Simulation summary

W substituting for Zn, with H added, near the a-Al2O3/a-InGaZn4O7 interface, 2.7 Å into the amorphous InGaZn4O7 from interface 1 / TASK (remark: one site in one model; shallow levels aren't counted; includes a wider rearrangement of the stack) / charge state stable throughout the band gap of amorphous InGaZn4O7 5 e